When a (110) slab of Ti2CN (P4/mmm, no. 123) (6.4 Å film) is calculated with r2SCAN meta-GGA, the DOS within ~0.2 eV of EF is 0.288 states/eV per atom.
When a sheet of FeI2 (P-3m1) (1 layer) is calculated with r2SCAN meta-GGA, the DOS within ~0.2 eV of EF is 0.978 states/eV per atom, the near-EF spin polarization is -100 % and the largest local spin magnetic moment μ_spin is 3.570 μ_B.